Calculated properties

## YRh3 [P63/mmc], r2SCAN structure
PBEsol + Boltzmann transport with a constant relaxation time results
remark: the same calculation in r2SCAN missed its lab check on Hall coefficients for a constant mean free path
ordinary Hall effect (OHE) coefficient in a weak a-axis magnetic field at 295 K (negative for electrons): -1.43 ×10⁻¹⁰ m³/C
low-field ordinary Hall coefficient R_H at 295 K for B ∥ c: 2.03 ×10⁻¹⁰ m³/C
295 K ordinary Hall coeff. (low field, avg. over directions, − for electrons, + for holes): -0.279 ×10⁻¹⁰ m³/C